Calculated properties

Within SCAN+rVV10, Nb8Ir [I4/mmm] is found to have a density of states within about 0.2 eV of the Fermi level of 0.817 states/eV per atom.

Within HSE06, ThLaN₂I [No. 11] (at 1 GPa) (remark: without LO-TO splitting) is found to have a highest zone-center phonon frequency of 619 cm⁻¹.

Within HSE06, the Ca-Ni-Li-Ga compound CaNiLiGa [No. 160] (on the lattice of SrNiLiGa) (remark: without LO-TO splitting) is found to have a highest zone-center phonon frequency of 369 cm⁻¹.

Within PBEsol, Zn₃Be₂S₂Se₃ [No. 160] is found to have a lowest optical phonon at the zone centre (negative if imaginary) of 42.56 cm⁻¹.

Within r2SCAN, SrSi2 [R-3m] is found to have a resistivity at 300 K of 32.4 μΩ cm.

Within HSEsol, Y₂OH₄ [No. 166] is found to have an elastic Debye temperature of 588.9 K.

ScAlN2 [R-3m] was studied in CHGNet 0.3.0+D3(BJ) (machine-learned potential), where its volume equals 9.6 Å³ per atom.

Within PBEsol, Li2NbSbO6 [R-3] is found to have a lowest optical phonon at the zone centre (negative if imaginary) of 123.3 cm⁻¹, a mean electronic relative permittivity of 5.007, a long-wavelength refractive index (mean over directions) of 2.238 and a birefringence (extraordinary less ordinary index) of 0.053.

In₅NP₃As [No. 44] (-3% uniaxial strain along [100], other dimensions held) was studied in r2SCAN (remark: doubtful: the gap is so narrow that the bands may be crossed or inverted), where its theoretical smallest direct gap equals 0.106 eV.

Y₂SbSe [No. 123] was studied in HSE06, where its bulk modulus equals 72 GPa.

molybdenum germanide (MoGe) [No. 129] was studied in PET-OMAD-S (machine-learned potential), where its volume equals 14.9 Å³ per atom.

Au2Ge2BiSb [Pm] was studied in BEEF-vdW, where its theoretical band gap equals 0.00 eV.